crystal & system & functional & ionization potential [eV] \\
\hline
(001)-oriented scheelite-type NaO$_4$I surface & film 5.7 angstroms in thickness & LDA & 8.5 \\